We ran r2SCAN on hexagonal CoAuS2 (P6_3/mmc) (at a temperature of 600 K) and found that its ω at 50% κph accumulation is 103 cm^-1 and its ω at 90% κph accumulation is 233 cm^-1.
We ran r2SCAN on orthorhombic Nd4O4Se3 (Amm2) and found that its average LO phonon energy is 34 meV.